Computed values

indium gallium oxide (InGaO3) (Pna21) was studied in HSE06 with spin-orbit coupling where it matters, at 300 K, where its density of states effective mass for electrons mde with the HSE06 hybrid functional equals 0.24 m_0.
yttrium zirconium aluminum silicide (Y4ZrAlSi2) (C2/m) (nonmagnetic calculation) was studied in r2SCAN, where its atomic volume equals 24 Å³ per atom.